formula, symmetry, case, functional, calculated electronic band gap [eV], experiment
Mg2HgZnSe4, Pmm2, -, DFT-r2SCAN, 1.50, -
RbBeCl3, Cmc21, -, r2SCAN+D4, 6.15, -
alpha-Li3Sb, -, -, DFT-HSE06, 0.89, "band gap 1.0 eV (hexagonal, n-type photocathode)"
Ga4P3As, R3m, -, HSEsol+SOC, 1.87, "GaP0.75As0.25 (alloy, F-43m): band gap 2.12 eV (300 K, indirect, single-crystal epitaxial film, optical measurement)"
Lu3Se2SF3, R32, -, DFT-HSE06, 2.68, -
Cs3Tl2InO6, C2/m, -, DFT (LDA), 1.20, -
Cd3WN4, I-42m, -, DFT (LDA), 0.98, -
Ge3SSe2, C2/m, -, HISS+SOC, 0.31, -
AgSc2AsSe2, I-4m2, "+3% uniaxial strain along [100], other dimensions held", DFT-HSE06, 1.95, -
YMoC2, P63/mmc, -, HSE12+SOC, 0.00, -
Y3FeSb, Pm-3m, -, DFT-PBEsol, 0.00, -
MnRh2Ga, Fm-3m, -0.75% uniaxial strain along [001], DFT-r2SCAN, 0.00, -